| formula | space group | system | method | theoretical minimum vertical band gap [eV] |
|---|---|---|---|---|
| P2Se | P21/m | -0.75% biaxial strain in the (001) plane | revM11 | 4.817 |
| β-cristobalite AlPO4 | F-43m, No. 216 | - | GW (G₀W₀@HSE06) | 9.251 |
| PtRb2Se2 | Immm, No. 71 | - | MGGAC | 2.348 |
| LaBaNaBr6 | P3, No. 143 | - | DD-RSH-CAM | 6.426 |